Simulation summary

compound  space group  system  theory  remark  p-projected spin magnetization within the atom's PAW sphere [electrons]
monoclinic HfO2  P21/c  Cu on Hf's site, charge -1, spin 1, about C1 symmetry, nucleus: O with 3 Hf at 2.13 to 2.22 Å and 1 Cu at 2.15 Å, 2.15 Å from the atom with the most spin  HSE06  the ground state is unsure  0.090
α-quartz SiO2  P3221, no. 154  Cu_i–C_Si center, charge 0, spin 1/2, about C2 symmetry, nucleus: O with 1 Si at 1.58 Å and 1 Cu at 1.78 Å, 1.78 Å from the atom with the most spin, mean of 2 alike  HSE06  -  0.058